Calculated properties

Calculations on AgMn2PaO6 (space group No. 146) with r2SCAN+U yield an energy of formation of -2.30 eV/atom.
Calculations on RbKSrH4 (space group No. 107) with r2SCAN+rVV10 yield an electron mass (in the ab plane) of 0.65 m_e and an electron mass (along c) of 8.5 m_e.